Within DFT-PBEsol, the (11-20) surface of Y2Ni2Te (P-6m2) (4.0 Å film) is found to have a vacuum work function of 3.9 eV.
Within DFT-r2SCAN, the (001) surface of CoCu3Sn6 (P21/c) (9.1 Å film) is found to have a vacuum work function of 4.2 eV.
A (11-20) film of Ni2CuIn2 (about 8 Å thick (on the ordered crystal's own axes), with Sn for the outermost In) was studied in DFT-PBEsol, where its vacuum work function equals 4.6 eV.
Within DFT-PBEsol, tetragonal Ni2PdCo (100) (I-4m2) (thickness t = 3.6 Å) is found to have a vacuum work function of 5.0 eV.
orthorhombic Zr2CSi (100) (Pmn2_1) (thickness t = 8.0 Å) was studied in TM, where its vacuum work function equals 3.0 eV.
Within DFT-PBEsol, hexagonal SnZr4C2Sb (11-20) (P-6m2) (thickness t = 6.7 Å) is found to have a vacuum work function of 3.5 eV.
A (11-20)-cut slab of TiTa3C4 (~8 Å thick ({110} of the parent cubic lattice), outermost Ta replaced by W) was studied in DFT-r2SCAN, where its vacuum work function equals 4.4 eV.
orthorhombic Ru2BaO6 (100) (Pbam) (thickness t = 6.0 Å) was studied in r2SCAN+D3(BJ)-ATM, where its vacuum work function equals 4.2 eV.
The Te_P defect in a sheet of P (1 out of 48) was studied in DFT-PBEsol (remark: doubtful), where its vacuum work function equals 4.4 eV.
Within DFT-HSE06, a (001) film of La3Ni3Ge2 (about 8 Å thick (on the ordered crystal's own axes), with Y for the outermost La) is found to have a vacuum work function of 4.1 eV.
Within DFT-HSE06, the (001) surface of CaIrIn4 (Pmma) (22.3 Å film) is found to have a vacuum work function of 3.5 eV.
Within DFT (LDA), a nanosheet of tetragonal ZrTe (P4/nmm) (1 monolayer) is found to have a vacuum work function of 3.9 eV.
Within GAM, the (0001) surface of Pt2AuAg3 (P-3m1) (21.2 Å film) is found to have a vacuum work function of 4.6 eV.
orthorhombic Sn2ZnNiPt2La3 (010) (Amm2) (thickness t = 12.9 Å) was studied in DFT-r2SCAN, where its vacuum work function equals 2.6 eV.
Within DFT-PBEsol, triclinic Ga2Cu3Au6 (100) (P-1) (thickness t = 13.7 Å) (remark: doubtful: the cells may differ in a second way, such as a distortion that only some of them made, so their differences needn't come from the stated change) is found to have a vacuum work function of 4.8 eV.
The (100) surface of Ba2Ag2CoO2Se2 (I4/mmm) (4.0 Å film) was studied in DFT-PBEsol, where its vacuum work function equals 2.7 eV.
A (10-10)-cut slab of Ga3Pt2Sc3 (ca. 12 Å thick, in the ordered crystal's own setting, outermost Pt sites occupied by Ir) was studied in DFT-PBEsol, where its vacuum work function equals 3.5 eV.
The (10-10) surface of Hf2N (P-3m1) (13.9 Å film) was studied in r2SCAN+SOC, where its vacuum work function equals 3.7 eV.
tetragonal NiNb (101) (P4/mmm) (thickness t = 13.2 Å) was studied in DFT (LDA), where its vacuum work function equals 4.9 eV.
The (11-20) surface of Ni2Cu4Al (R3m) (3.8 Å film) was studied in DFT-r2SCAN, where its vacuum work function equals 4.4 eV.
The Br_Se defect (next to 3 Ta) in a sheet of TaVCSe2 (with 25% bromine) was studied in DFT-HSE06 (remark: doubtful), where its vacuum work function equals 4.3 eV.
Within DFT (LDA), orthorhombic NiCo2TiSi2 (100) (Pmn2_1) (thickness t = 7.2 Å) is found to have a vacuum work function of 4.9 eV.
Within DFT-r2SCAN, a (110)-cut slab of Cu2La (approximately 13 Å thick, with Au on the outermost Cu sites) is found to have a vacuum work function of 3.4 eV.
A (100)-cut slab of In5Hf2 (approximately 10 Å thick, with Mg on the outermost In sites) was studied in DFT-r2SCAN, where its vacuum work function equals 3.7 eV.